Calculated properties

According to PBEsol, Al3ScO6 (space group Pm, no. 6) has a calculated minimum direct energy gap of 3.277 eV.
According to revPBE+D3(BJ), Al2Ga3InN6 (space group P3m1, no. 156) has an effective mass of electrons of 0.19 m0.
According to PBEsol, a two-dimensional (2D) nanosheet of hafnium diselenide has an electron affinity (EA) of 5.0 eV.
According to HSEsol, ordered Si0.875Ge0.125 (space group P-43m, no. 215) has a calculated band gap of 0.9 eV.
According to HSEsol, CeGd3O4 (space group Amm2, no. 38) (under 15 GPa pressure) has a largest atomic spin magnetic moment of 7.010 Bohr magnetons.
At the PBEsol level, Y2InGaN4 (space group R3m) shows a calculated band gap of 1.0 eV.
At the PBE level, tetragonal YOCl (space group P4/nmm) shows a calculated minimum direct energy gap of 5.124 eV.
At the PBEsol level, In3AsSb2 (space group I-4m2) (-0.75% biaxial strain in the (100) plane) shows a cell parameter along the c axis of 18.93 Å, a mass density of 5.705 g/cm³, a ⟨dNN⟩ of 2.733 Å, a shortest As nearest-neighbour distance of 2.671 Å, a first-shell As bond distance (max.) of 2.680 Å and an out-of-plane strain normal to (100) of 0.585 %.
At the PET-OMat-S (machine-learned potential) level, Ga6Se7 (space group P21/m) (at 4 GPa) shows a volume per atom of 21 Å³/atom.
According to PBEsol, 2H-silicon carbide (space group P63mc, no. 186) has a calculated minimum direct energy gap of 3.858 eV. Experimentally, SiC (cubic, F-43m) has a smallest direct gap of 6.0 eV (300 K).
According to PBE, TiTa2C3 (space group Immm, no. 71) (under biaxial strain of -0.5% in the (010) plane) has a unit cell dimension a of 3.120 Å, a lattice parameter b of 4.444 Å, a cell parameter along the c axis of 9.359 Å, a mass density of 11.41 g/cm³, a ⟨dNN⟩ of 2.193 Å and a shortest Ti nearest-neighbour distance of 2.189 Å.
According to r2SCAN+D3(BJ), In3PAsSb (space group Cm, no. 8) (under biaxial strain of +2.25% in the (001) plane) has a volume per atom of 30 Å³/atom.